r2SCAN meta-GGA gives the boron–chlorine complex (B(Si)–Cl(C)) in 4H-SiC (4H polytype, +1 charge state, C1 symmetry) a mean separation of the defect's boron atom from 3 neighbouring carbon atoms of 1.647 Å and a total spin moment m_spin of 1 Bohr magnetons.